Simulation summary

| Formula | System | Functional | Remark | Result |
|---|---|---|---|---|
| hydroxylated α-cristobalite SiO2(101) with 4.9 single silanols per nm² | reaction O-SiH2(NHtBu)* + H2O + H2O → O-SiH2(OH)* + tBuNH2 + H2O (co-reactant's ligand exchange; following O-H* + SiH2(NHtBu)2 → O-SiH2(NHtBu)* + tBuNH2; the grafted Si is bonded to one O of the surface), 1.63 nm² surface cell | ωB97M-V//r²SCAN+rVV10 | not checked against measurements | co-adsorption energy of both molecules before reaction (negative if bound) -1.13 eV; reaction energy (from the separated reactants to the separated products) -0.10 eV; reaction energy (from the separated reactants to the separated products, at the best site found) -0.32 eV; reaction energy (from the separated reactants to the adsorbed products, before desorption) -1.26 eV; desorption energy of both gaseous products 1.16 eV |
| Si(100)(2×1)-H, one H atop each dimer atom | etch step (*Si)SiF3 + HF(g) + H2O(g) → *SiH + H2O(g) + SiF4(g) (HF breaking the last Si-Si back bond, with H2O as the proton's relay; once the site has reacted with 2 HF), 1.18 nm² surface cell | HSE06-D3(BJ)//r²SCAN+rVV10 | not checked against measurements | co-adsorption energy of both molecules before reaction (negative if bound) -0.75 eV; reaction energy (from the separated reactants to the separated products) -1.29 eV; reaction energy (from the separated reactants to the adsorbed products, before desorption) -1.80 eV; desorption energy of both gaseous products 0.51 eV |